Calculated properties

ωB97M-V//ωB97X-D3(BJ) gives the gas-phase silylation MoH2Cp2 + SiH2Cl2 → MoH(SiHCl2)Cp2 + H2 (remark: not checked against measurements) a singlet TS enthalpy relative to isolated reactants (T = 298 K) of 158.8 kJ/mol.